Task: estimate the DFT-PBEsol result for tetragonal HfEuO2S (No. 123) (on the lattice of EuTiO2S).
Answer: theoretical band gap 0.00 eV